Calculated properties

crystal; space group; system; theory; remark; result
InAl3P4; P-43m; interstitial B, an ordered alloy; r2SCAN with HSE06 band edges; a lower state may be missing; "q_max (stable charge states) 3 e; lowest stable charge state -1 e"
cubic IrAl; Pm-3m; palladium diffusion via vacancies, substitutional on the Al site, paired with V_Al; PBEsol on r2SCAN geometries; "not checked against measurements; may not be converged with the cell's size"; binding energy of the solute–vacancy pair (positive values mean binding) -0.32 eV